Simulation summary

Within r2SCAN, an O atom (bonded to 1 In, 1 Ga and 1 Zn; 2.51 Å from the defect) at an O vacancy holding one H (charge -1; as H on metal; the missing O was bonded to 1 Ga and 2 Zn; nearest metals Zn at 1.8 Å, Zn at 2.5 Å, Ga at 2.7 Å, Zn at 3.4 Å and Ga at 3.8 Å) in InGaZnO₄ in a low-density amorphous state at 5.53 g/cm³ (remark: not checked against measurements; a learned potential made the glass; metals trap two of the electrons, and in HSE06 such forms are almost never as stable as charge +1; without the cell's charged background, about 0.2 eV higher per unit of positive charge; with the core hole its sign may differ) is found to have an initial-state O 1s core-level binding energy shift relative to the O average in the defect-free film of 0.13 eV and an initial-state oxygen 1s core-electron binding energy minus that of the same atom without the defect of 0.25 eV. Within r2SCAN, an O atom (of a hydroxyl; neighbours Ga at 2.03 Å (which has 6 O), In at 2.29 Å (6 O), In at 2.32 Å (4 O); H at 0.966 Å; 0.97 Å from the defect) at interstitial H (charge -1; as a hydroxyl; nearest metals In at 2.6 Å, Ga at 2.6 Å, In at 2.8 Å, In at 2.8 Å and In at 3.1 Å) in amorphous InGaO_x (In/Ga = 3/1) (remark: not checked against measurements; a learned potential made the glass; it may ionize in a larger cell; metals trap two of the electrons, and in HSE06 such forms are almost never as stable as charge +1; includes a lasting rearrangement of the glass; without the cell's charged background, about 0.2 eV higher per unit of positive charge; with the core hole its sign may differ) is found to have an initial-state O 1s core-level binding energy shift relative to the O average in the defect-free film of 0.50 eV and an initial-state oxygen 1s core-electron binding energy minus that of the same atom without the defect of 0.43 eV. An O atom (bonded to 2 In and 2 Zn; 3.15 Å from the defect) at interstitial H (charge +1; as a hydroxyl; nearest metals Zn at 2.4 Å, In at 2.7 Å, In at 2.7 Å, In at 2.7 Å and Ga at 3.4 Å) in amorphous indium gallium zinc oxide with an atomic ratio of In:Ga:Zn = 3:1:2 was studied in r2SCAN (remark: not checked against measurements; a learned potential made the glass; without the cell's charged background, about 0.2 eV higher per unit of positive charge; with the core hole its sign may differ), where its initial-state O 1s core-level binding energy shift relative to the O average in the defect-free film equals 0.05 eV and its initial-state oxygen 1s core-electron binding energy minus that of the same atom without the defect equals 0.26 eV. An O atom (bonded to 4 In; 3.25 Å from the defect) at an O vacancy holding two H (charge +2; as one H on metal and a hydroxyl; the missing O was bonded to 4 In; nearest metals In at 2.0 Å, In at 2.1 Å, In at 2.7 Å, In at 2.8 Å and In at 3.8 Å) in amorphous In2O3 was studied in r2SCAN (remark: not checked against measurements; a learned potential made the glass; without the cell's charged background, about 0.2 eV higher per unit of positive charge; with the core hole its sign may differ), where its initial-state O 1s core-level binding energy shift relative to the O average in the defect-free film equals 0.10 eV and its initial-state oxygen 1s core-electron binding energy minus that of the same atom without the defect equals 0.01 eV. Within r2SCAN, an O atom (bonded to 2 In, 1 Ga and 1 Zn; 2.24 Å from the defect) at an O vacancy (charge +2; the missing O was bonded to 2 In and 2 Zn; nearest metals Zn at 2.2 Å, In at 2.4 Å, In at 2.5 Å, Zn at 2.7 Å and Ga at 3.4 Å) in amorphous indium gallium zinc oxide with an atomic ratio of In:Ga:Zn = 3:1:1 (remark: not checked against measurements; a learned potential made the glass; without the cell's charged background, about 0.2 eV higher per unit of positive charge; with the core hole its sign may differ) is found to have an initial-state O 1s core-level binding energy shift relative to the O average in the defect-free film of 0.23 eV and an initial-state oxygen 1s core-electron binding energy minus that of the same atom without the defect of -0.23 eV.